DFT (PBEsol) predicts that migration of the In interstitial in rhombohedral LAO in R-3c (path: the lowest for long-range travel within one plane, charge +1) (remark: rough, as the host's stress is far from linear; depends on the cell's size; a rival form or path lies close; not checked against measurements) has a pressure derivative of the migration barrier, dE_m/dP of 5.1 Å³, a dE_m/dε for in-plane biaxial strain, (001) plane (ε > 0 in tension) of -224 meV/%, a lower limit over orientations of the slope of hopping barrier versus tensile strain, uniaxial loading along [100] of -298 meV/% and an upper limit over orientations of the slope of hopping barrier versus tensile strain, uniaxial loading along [100] of 128 meV/%.